Computed values

Within HSE06 on r²SCAN geometries, an In atom (neighbours O at 2.09, 2.12, 2.19, 2.24, 2.35 and 2.49 Å; nearest metal Zn at 2.97 Å; 4.72 Å from the defect) at an O vacancy (charge +1; the missing O was bonded to 1 In and 2 Ga; nearest metals Ga at 1.6 Å, Ga at 2.0 Å, In at 2.5 Å, Zn at 3.4 Å and Zn at 3.5 Å) in amorphous indium gallium zinc oxide with an atomic ratio of In:Ga:Zn = 2:1:2 (remark: a learned potential made the glass; the structure isn't a minimum in HSE06; it may ionize in a larger cell; this form is never the stable one in HSE06) is found to have a s-channel spin population in the atom's projector augmented-wave sphere of 0.001 electrons, a spin-up minus spin-down p occupancy of the atom's PAW sphere of 0.000 electrons and an atomic d spin population ρd within the PAW radius of 0.000 electrons.

Within harmonic transition-state theory on r²SCAN+rVV10//rev-vdW-DF2, the surface reaction RuO3_ads → RuO2_ads + O_ads on Ru(0001) with 7.9 × 10¹⁴ cm⁻² of preadsorbed CO (supercell area of 1.02 nm²) (remark: the same calculation in rev-vdW-DF2 missed its lab check on clean surfaces' barriers; any barrier to entering the layer is left out) is found to have a log10(sr) at 300 °C, with sr the reactive sticking coefficient without blocking by the layer of 0.0.

the gas-phase reaction BiMe2(NCO) → BiMe2 + NCO was studied in ωB97M(2)//PBE0-D3(BJ) (remark: not checked against measurements), where its BDE_298 equals 317.5 kJ/mol.

rutile TiO2 with 2 La for Ti and 2 interstitial H in 8 formula units (lowest arrangement found, stress-free, space group P1, the ideal rutile cell's axes a ≤ b, single domain at 0 K and fixed strain) was studied in GGA-PBEsol (remark: the same calculation in r2SCAN+rVV10 missed its lab check; the rutile cell is probably only metastable; the rutile cell is partly reconstructed; functionals disagree over twofold along one direction; functionals disagree on whether it's polar; the cell is polar, so this may be a frozen ferroelectric's response; undoped rutile TiO2 comes out much too soft), where its lowest principal static dielectric constant equals 12.0, its second-largest eigenvalue of the total (electronic + ionic) dielectric tensor equals 36.0 and its static relative permittivity εr (maximum principal value) equals 55.4.

TiCpCl2 adsorbed on Al-terminated Al3Ti(110) was studied in r²SCAN+rVV10//rev-vdW-DF2 (remark: the same calculation in rev-vdW-DF2 missed its lab check; may include the slab's own magnetism), where its reaction energy to form it from solid titanium and gaseous CH4, HCl and H2 equals 1.05 eV.

the gas-phase dissociative ionization e⁻ + InMe(iBu) → InMe + iBu⁺ (rearranged) + 2 e⁻ was studied in ωB97M-V//ωB97X-D3(BJ) (remark: not checked against measurements), where its reaction threshold energy from thermochemistry at 0 K equals 7.33 eV.

Within r²SCAN+rVV10, the reaction Si-O + NH3 → Si-NH2 + H-O of one molecule with one Si-O bond in organosilicate glass (SiCOH) with 25% of the bridging O atoms replaced by CH2 (Si32C16O48H32 supercell) (state: pre-reaction complex, site: one bond selected for low TS energy, length: 1.62 Å, attacked Si neighbours: 4 O, leaving O neighbours: 2 Si, bond angle at leaving O: 135°) (remark: the glass is a bond-switching model) is found to have a Bader effective charge of the Si being attacked of 3.27 e, a Bader effective charge of the departing O atom of -1.64 e, a net Bader charge on the reacting molecule's N of -1.30 e and an AIM charge on the hydrogen atom being transferred of 0.44 e.

Within PBEsol + a Boltzmann size-effect model, AuCu3-type ScGa3 (orientation-averaged, single crystal, diffuse surface scattering (p = 0)) (remark: not checked against measurements; its bulk resistivity comes from a calculation that missed its lab check) is found to have a thin-film resistivity at 295 K and 5 nm thickness of 20.8 micro-ohm cm, a thin-film resistivity at 295 K and 10 nm thickness of 16.4 micro-ohm cm, a thin-film resistivity at 295 K and 20 nm thickness of 14.0 micro-ohm cm and a thin-film resistivity at 295 K and 50 nm thickness of 12.7 micro-ohm cm.

gaseous Zr(CF3)(OMe)3 (name: trimethoxo(trifluoromethyl)zirconium) was studied in ωB97X-D3(BJ), where its Hirshfeld charge on Zr equals 0.83 e, its sum of Hirshfeld atomic charges over the CF3 group equals -0.30 e and its charge on each OCH3 ligand (Hirshfeld) equals -0.17 e.

Ge-Ge scission by H2O(l) (Ge model cluster: Ge(GeH3)3-GeH3) (direct mechanism in pure water, no adduct, 3 extra explicit H2O) was studied in r²SCAN-D4/SMD//B3LYP-D4 (remark: this method missed its lab check; in ωB97M-V/SMD it lies below a neighboring minimum, so is no barrier from that side), where its ΔG of TS2 vs. separated reactants (H transfer, 25 °C) equals 154.5 kJ/mol and its Gibbs free energy of TS3 (H transfer) relative to the separated reactants at 25 °C equals 147.1 kJ/mol.

a single Ta atom adsorbed on Cu(111) (unreacted on the surface) was studied in GGA-PBEsol (remark: the same calculation in r2SCAN+rVV10 missed its lab check), where its adsorption energy relative to the isolated gas-phase atom (positive = exothermic) equals 4.58 eV.

CCHCHCC* dissociation into CHCC* and CHC* on Mo(110) was studied in optB88-vdW//rev-vdW-DF2 (remark: not checked against measurements), where its reaction energy for separately adsorbed reactants and products equals -0.20 eV.

Within HSE06-D3(BJ)//r²SCAN+rVV10, the reaction Al* + 3 F* + 3 Sn(acac)2(g) → Al vacancy + Al(acac)3(g) + 3 SnF(acac)(g) at a top Al atom (originally bonded to 5 F) on a-AlF3 (1.39 nm² supercell) (remark: r2SCAN+rVV10 missed its lab check on which materials etch; one site of one small amorphous model) is found to have an overall ΔE per removed atom of 2.07 eV.

SiH3Cl adsorbed on SiOCH model surface of methylated a-SiO2 (2.8 Si-CH3/nm², 1.4 OH/nm²) (surface cell area 1.45 nm²) was studied in transition-state theory on optB88-vdW//r²SCAN+rVV10 (remark: not checked against measurements; one patch of a glass that a learned potential made; the slab may have a lower form), where its molecular desorption activation energy from the local Arrhenius slope at 250 °C equals 0.46 eV, its log10 of the rate coefficient for molecular desorption in s⁻¹ at 150 °C equals 9.7, its log10 of the rate coefficient for molecular desorption in s⁻¹ at 250 °C equals 10.8, its log10 of the rate coefficient for molecular desorption in s⁻¹ at 350 °C equals 11.5 and its log10 of the rate coefficient for molecular desorption in s⁻¹ at 450 °C equals 12.0.

gaseous RuCl2Br (name: bromodichlororuthenium) was studied in PBE0-D3(BJ)//ωB97X-D3(BJ), where its electronic energy of the S = 5/2 state relative to the S = 3/2 state equals 0.31 eV and its electronic energy of the doublet relative to the quartet equals 0.52 eV.

a vacuum-separated HfO2 (001) slab containing 4 cation planes and constructed from the non-centrosymmetric orthorhombic structure (space group Pca2_1) (bulk P ∥ c, clean slab, +/− faces set by P as cut) was studied in r²SCAN+rVV10 (remark: not checked against measurements; the film left that phase as it relaxed, and what it became depends on the search), where its ⟨M–O⟩ bond length of 2-coordinated O at the positive polar (P⁺) termination equals 2.02 angstrom, its average net atomic charge (Bader) of oxygen with 2 cation neighbors at the polarization's positive face equals -1.28 e, its ⟨M–O⟩ bond length of 3-coordinated O at the positive polar (P⁺) termination equals 2.08 angstrom and its average net atomic charge (Bader) of oxygen with 3 cation neighbors at the polarization's positive face equals -1.32 e.

wurtzite AlN co-doped with Ca (16.7% of cation sites) and Zr (16.7% of cation sites) ((0001) film, +3% biaxial strain, one Al32Ca8Zr8N48 SQS, single-domain) was studied in r²SCAN+rVV10 (remark: this method missed its lab check), where its out-of-plane d33,f of a substrate-clamped film equals 14.88 pm/V.

the decomposition step of surface-bound cyclic CH2CH2CH2CH2CH2 to cyclic CH2CH2CH2CH2CH plus adsorbed H on Co(0001) was studied in r²SCAN+rVV10//rev-vdW-DF2 (remark: the same calculation in rev-vdW-DF2 missed its lab check), where its transition-state energy relative to the adsorbed reactant equals 0.91 eV and its saddle-point energy with respect to the gaseous reactant equals 0.30 eV.

Within rev-vdW-DF2, a single Hf dopant replacing a host atom 1.8 Å under the Rh(100) surface (remark: this method missed its lab check on pure metals) is found to have a substitutional energy of Hf at the Rh site (μ_Hf and μ_Rh from the pure solids) of -2.74 eV and a segregation energy relative to the equivalent site 3.7 Å below the surface (negative if this site is favored) of -0.45 eV.

Within PBE0-D3(BJ), the gas-phase reaction MoF5(NH2) → MoF5 + NH2 is found to have a reactant Mo-N distance to the leaving group of 1.913 angstrom, a Wiberg-Mayer bond order to the leaving group (total) of 1.18, a reciprocal of the compliance constant of the bond that breaks of 394 N/m, a q_Bader(LG), reactant (LG = leaving group) of -0.23 e and a De to unrelaxed fragments of 324 kJ/mol.

Within LAK on r²SCAN geometries, an O vacancy holding one H (charge 0; as H on metal; the missing O was bonded to 1 Ga and 2 Zn; nearest metals Ga at 1.8 Å, Zn at 1.9 Å, Zn at 2.1 Å, Zn at 2.8 Å and Zn at 3.8 Å) in a-InGaZnO4 (low density, 5.24 g/cc) (remark: not checked against measurements; a learned potential made the glass; it may ionize in a larger cell; this form is never the stable one in HSE06) is found to have a square root of the second central moment of the full EPR spectrum due to In, Ga and H hyperfine interactions of 54.8 mT, an RMS field spread σB of the whole In, Ga and H EPR hyperfine pattern about its center of gravity (largest single-nucleus contribution excluded) of 8.9 mT and a spin PR (fraction of the ~170-atom supercell) of 0.049.

Within ωB97M-V//ωB97X-D3(BJ), gaseous RhO2⁻ (anion of: rhodium dioxide) is found to have a GS spin multiplicity of 1.

Within r²SCAN+rVV10, polar orthorhombic (Pca21) HfO2 with Ce on 6.25% of the cation sites, with the dopants filling adjacent cation planes in turn, normal to the polar phase's c axis (stress-free, Hf30Ce2O64 cell, uniform polarization reversal through the tetragonal structure) is found to have an average volume per cation in the transition-state structure of 33.59 Å3 and a calculated band gap (at the transition state) of 2.57 eV.

Within ωB97M-V//ωB97X-D3(BJ), the gas-phase dissociative electron attachment e⁻ + AuMe(CNMe) → AuMe⁻ + CNMe (CNMe: methyl isocyanide) (remark: not checked against measurements) is found to have a reaction threshold energy from thermochemistry at 0 K of 1.25 eV.

Within ωB97M-V/SMD//B3LYP-D4 with 12 explicit outer waters, the reaction of [Co(H2O)6]²⁺ with SO3²⁻ in water to give [Co(SO3)(H2O)5] and H2O (ligand, in any protonation state: sulfite) (remark: this method missed its lab check; the method's mean absolute error on like measurements is 1.8 log units) is found to have a base-10 logarithm of the binding constant K at 25 °C of 5.6 and a ΔG°_rxn(25 °C) of -31.8 kJ/mol.

Within HSE06 on r²SCAN geometries, Ge (Fd-3m) with P on 0.781% of the Ge sites (3.4×10²⁰ cm⁻³) (periodic array of neutral dopants, at the undoped r2SCAN lattice, no spin-orbit coupling, conduction band edge taken at L) (remark: not checked against measurements; the Fermi level is uncertain; the sampled k-points may miss some valleys) is found to have a Fermi energy measured from the bottom of the conduction band of 0.271 eV.

The reaction O-H* + AlMe2(OiPr) → O-AlMe(OiPr)* + CH4 (AlMe2(OiPr) = isopropoxodimethylaluminium) at a full inhibitor layer of acetic acid (bound by AcOH + OH* → C2H3O2* + H2O; 5.4 per nm²), less one molecule per cell, on non-crystalline Al2O3 with 7.2 surface OH groups per square nanometer (surface cell area 1.11 nm²) was studied in r²SCAN+rVV10 (remark: one patch of a glass that a learned potential made; the reference layer relaxed to a lower form; the slab has a lower form), where its reacting H-C distance at the transition state equals 1.44 angstrom, its reacting Al-O distance at the transition state equals 1.90 angstrom, its reacting O-H distance at the transition state equals 1.20 angstrom and its reacting Al-C distance at the transition state equals 2.06 angstrom.

the fcc Cu(111) / about 10 Å of melt-quenched Ti3SiN4 / fcc Cu(111) junction (mean of 3 small samples, listed from the bottom up, close-packed rows parallel, the two leads aligned) was studied in r²SCAN (remark: this method missed its lab check; a learned potential made the glass), where its unrelaxed work of separation at the weakest rigid cut equals 2.09 J m⁻² and its work of separation after relaxation at the weakest rigid cleavage plane equals 1.61 J m⁻².

Within HSE06 ΔSCF on r²SCAN geometries, the nearest metal to an H on metal at an O vacancy holding one H (charge +1) in amorphous GaZnO_x (Ga/Zn = 5/1) (remark: not checked against measurements; a learned potential made the glass; without the cell's charged background, about 0.2 eV higher per unit of positive charge; some sites include a lasting rearrangement of the glass) is found to have an average Ga 2p binding energy shift for 6 sites occupied by Ga, with respect to the Ga average in the defect-free film of 0.09 eV, a Ga 2p BE shift vs. the defect-free film's Ga mean (lowest of 6 Ga sites) of -0.17 eV and a Ga 2p core-level binding energy shift relative to the Ga average in the defect-free film (maximum over 6 sites where the atom is Ga) of 0.29 eV.

Within PBE0-D3(BJ)//ωB97X-D3(BJ), the gas-phase dissociative ionization e⁻ + SnFI3 → SnFI2⁺ + I + 2 e⁻ (remark: not checked against measurements) is found to have a reaction threshold energy from thermochemistry at 0 K of 10.52 eV.

Within harmonic transition-state theory on r²SCAN+rVV10//rev-vdW-DF2, F atom transfer from adsorbed SiF2 to the Si-terminated NiSi2(111) surface, leaving SiF* (remark: the same calculation in rev-vdW-DF2 missed its lab check on barriers) is found to have a base-10 logarithm of the forward reaction rate constant in s⁻¹ at 200 °C of 6.3, a base-10 logarithm of the forward reaction rate constant in s⁻¹ at 300 °C of 7.4, a base-10 logarithm of the forward reaction rate constant in s⁻¹ at 400 °C of 8.1, a common logarithm of the rate constant of the back reaction in s⁻¹ per site, at 300 °C and unit coverages of 6.7 and a log10 γ at 300 °C, γ = reaction probability per gas-surface collision of 0.0.

Within PBE0-D3(BJ)/SMD//B3LYP-D4 with no outer waters and a literature proton hydration energy, [Mn(NH3)(H2O)5]³⁺(aq) ⇌ [Mn(NH3)(OH)(H2O)4]²⁺(aq) + H⁺(aq) (remark: the same calculation in ωB97M-V/SMD missed its lab check; the method's mean absolute error on like measurements is 4.1 log units) is found to have a pK_a at 25 °C of -7.3.